1. cubic CsAuBr3 (cesium gold bromide) (Pm-3m, no. 221): r2SCAN magnetic moment 0.00 μB/atom
2. monoclinic NaLiV2O6 (sodium lithium vanadium oxide) (C2/c, no. 15): r2SCAN+U magnetic moment 0.00 μB/atom
3. orthorhombic KCaMnO4 (potassium calcium manganese oxide) (Cmcm, no. 63): r2SCAN+U (remark: the magnetic order is undecided) magnetic moment 0.00 μB/atom
4. monoclinic KOs2O5(OH) (Cc, no. 9): r2SCAN+rVV10 magnetic moment 0.00 μB/atom
5. orthorhombic Nd3O3(BO3) (Cmc21, no. 36): PBE (remark: 4f moments left out) magnetic moment 0.00 μB/atom
6. BiCdO2Cl (P21/m): r2SCAN+U magnetic moment 0.00 μB/atom
7. triclinic Na3Mn2Si2O8 (P1, no. 1): PBE magnetic moment 0.60 μB/atom
8. tetragonal YAl2Si2 (yttrium aluminum silicide) (P4/mmm, no. 123): r2SCAN magnetic moment 0.00 μB/atom